First-principles data

Q: What does HSE06 give for TeO2 in Fdd2 (remark: doubtful: two programs disagree under PBEsol)?
A: The lattice constant c is 4.556 Å.

Task: estimate the PET-OMat-S (machine-learned potential) result for LuBiV2O8 in I-4.
Answer: lowest optical phonon at the zone centre (negative if imaginary) 86.59 cm⁻¹

Q: What does HSE06 give for ordered ZnS₀.₅Se₀.₅ in P3m1 (uniaxial [0001] strain of +2.25%)?
A: The calculated band gap is 2.5 eV.

Q: What does rMS-RPBEl give for the La-In compound La₃In₂ in Immm (-3.6% biaxial strain parallel to (010))?
A: The density of states within about 0.2 eV of the Fermi level is 0.813 states/eV per atom.

Q: What does PBEsol give for scandium niobium telluride (Sc₄NbTe₄) in C2/m (fixed Sc₄SbTe₄ cell) (remark: without LO-TO splitting)?
A: The top optical phonon is 253 cm⁻¹.

Q: What does PET-MAD-S 1.6 (machine-learned potential) give for radium bismuth oxide (RaBi₂O₆) in P-31m (remark: without LO-TO splitting)?
A: The top optical phonon is 554 cm⁻¹.

Task: estimate the r2SCAN result for BaScGeF in P4/nmm (+2% biaxial strain parallel to (110)).
Answer: strain normal to the (110) plane -1.200 %

Q: What does r2SCAN give for Sc2AgZn in P4/mmm?
A: The resistivity at 300 K is 27 μΩ cm.

Q: What does PET-OMat-S (machine-learned potential) give for the Rh-Cu-Al compound Rh₂CuAl₂ in P3m1?
A: The volume is 15 Å³ per atom.

Q: What does r2SCAN give for LiNbO3-type LiTaO₃ (+3% biaxial strain parallel to (0001))?
A: The energy relative to the unstrained cell is 12.97 meV/atom and the mean in-plane stress, positive in tension is 6.679 GPa.

Q: What does evGW0@PBEsol give for SrGeN₂ in I-42d?
A: The calculated band gap is 3.9 eV.

Q: What does PBEsol give for VTaRh6 in P4/mmm?
A: The elastic constant C33 is 453.5 GPa, the elastic constant C44 is 211.5 GPa, the Poisson's ratio (Hill average) is 0.253, the longitudinal speed of sound in a polycrystal is 6.360 km/s, the transverse speed of sound in a polycrystal is 3.656 km/s and the elastic Debye temperature is 504.6 K.

Q: What does BEEF-vdW give for the Ta-Al compound Ta₈Al in I4/mmm (remark: without LO-TO splitting)?
A: The top optical phonon is 296 cm⁻¹.

Q: What does SCAN+rVV10 give for the Zr-Rh-Al compound ZrRhAl₂ in P4/mmm?
A: The volume is 16 Å³ per atom.

Task: estimate the GLLB-SC result for gold fluoride (AuF) in I4₁/amd.
Answer: hole mass (harmonic mean over directions) 0.594 m_e

Q: What does r²SCANh give for Y2In2GaN5 in R-3m (-2.25% biaxial strain in the (10-10) plane)?
A: The calculated band gap is 2.5 eV.